Calculated properties

When a two-dimensional crystal of Mo1 Se4 W1 [No. 59] (2 layers) is calculated with PBE+D3(BJ) (remark: doubtful), the conduction-band effective mass is 0.91 m_0. When Cs2Pb2Cl5F [Amm2] is calculated with PBEsol+D3(BJ), the conduction-band effective mass is 0.31 m_0. We ran PBE+D3(BJ) on Br3 Cl5 Nb2 [No. 1] and found that its conduction-band effective mass is 2.14 m_0. When Ga1 N4 Sc1 Y2 [No. 6] is calculated with r2SCAN, the conduction-band effective mass is 0.39 m_0. We ran GLLB-SC on Mo1 S3 Se1 W1 [No. 8] (remark: doubtful) and found that its conduction-band effective mass is 0.71 m_0. We ran PBE on Hf1 S6 Sn2 [No. 148] and found that its conduction-band effective mass is 0.47 m_0. We ran PBEsol on C3 Cd2 Mg1 N6 [No. 12] (remark: doubtful) and found that its conduction-band effective mass is 0.70 m_0. When a two-dimensional crystal of Ga2 In2 S1 Se3 [No. 8] (2 layers) is calculated with PBE+D3, the conduction-band effective mass is 0.15 m_0. We ran PBE on BaLa2ZrO6 [P21/c] and found that its conduction-band effective mass is 0.66 m_0. When Be4 Mg2 N1 P3 [No. 8] is calculated with PBE, the conduction-band effective mass is 0.48 m_0. We ran r2SCAN on Cd1 Cs2 F6 Hg1 [No. 225] and found that its conduction-band effective mass is 0.43 m_0. When InGaS2 [R3m] is calculated with PBE+D3(BJ), the conduction-band effective mass is 0.16 m_0.